DFT results

* N dangling bond (backed by three Al) with O in place of the N near the interface of Al2O3 on Al0.25Ga0.75N(0001), 1.3 Å inside Al₀.₂₅Ga₀.₇₅N from interface 2, Al₂O₃/Al₀.₂₅Ga₀.₇₅N on the (0001̄) N face: HSE06 (remark: one site in one model; not checked against measurements) passivation reaction energy (negative if exothermic) exchanging atoms with O2 molecules and N2 molecules (Fermi level at mid-gap of Al0.25Ga0.75N) -4.55 eV
* N dangling bond (backed by two Si) with O in place of the N near the interface of Si4O5N2 on Si(001), depth in a-Si₄O₅N₂ = 4.5 Å, relative to interface 2: HSE06 (remark: one site in one model; not checked against measurements) passivation reaction energy (negative if exothermic) exchanging atoms with O2 molecules and N2 molecules (Fermi level at mid-gap of Si) -4.25 eV